Calculations on Al2TeSe [P3m1, #156] with r2SCAN+D3(BJ) yield an electron effective mass of 0.54 m_e. Calculations on MoWTe4 [P-6m2, #187] (sheared by +3.6% between the [1-100] and [0001] axes) with rev-vdW-DF2 (remark: doubtful) yield an electron effective mass of 0.46 m_e. With DFT (PBEsol), we obtain for a sheet of LiBiBr4 (-0.5% biaxial strain in its plane) an electron effective mass of 0.37 m_e. Calculations on Ge3SiO8 [C2, #5] (under biaxial strain of +0.8% in the (010) plane) with DFT (PBE) yield an electron effective mass of 0.53 m_e. With rev-vdW-DF2, we obtain for Ga3PAs2 [Cm, #8] (-2.4% strain applied along the [001] axis) an electron effective mass of 0.04 m_e. Calculations on Zn5S3Se2 [Cm] with DFT (r2SCAN) yield an electron effective mass of 0.17 m_e. Calculations on MnCd3Te4 [Pmm2, #25] with r2SCAN+rVV10 yield an electron effective mass of 0.14 m_e. With DFT (PBEsol), we obtain for an atomically thin sheet of GaIn2Se3 an electron effective mass of 0.17 m_e. With LAK, we obtain for zincospiroffite (Zn2Te3O8) (+3% biaxial strain parallel to (001), zero out-of-plane strain) an electron effective mass of 1.05 m_e. With r2SCAN+rVV10, we obtain for Ge2Sc2Se5 [P-3m1] an electron effective mass of 0.28 m_e. Calculations on GaFeLa2O6 [R-3, #148] with DFT (PBE) (remark: not the ground state; doubtful) yield an electron effective mass of 3.61 m_e. With DFT (PBE), we obtain for SrYGaO4 [I4mm] (at 16 GPa) an electron effective mass of 0.55 m_e. With r2SCAN+rVV10, we obtain for Mg2Pd3O8 [P63mc] (+1.12% shear strain between [1-100] and [0001]) (remark: doubtful: the k-points may have missed a band edge, or a crossing of bands) an electron effective mass of 1.30 m_e. Calculations on cubic double perovskite strontium nickel tungstate (under biaxial strain of -0.8% in the (111) plane) with DFT (PBEsol) (remark: doubtful) yield an electron effective mass of 0.65 m_e. Calculations on ZrBaO2Cl2 [P4mm, #99] (external pressure of 8 GPa) with DFT (PBEsol) yield an electron effective mass of 0.69 m_e. Calculations on SnHfSr2O6 [P4/m, #83] with DFT (r2SCAN) yield an electron effective mass of 0.48 m_e.